compound, symmetry, functional, HSE06+SOC band gap indirectness (E_dir − Eg) [eV]
Ra3GaSbO7, I4mm, HSE06 with spin-orbit coupling, 0.13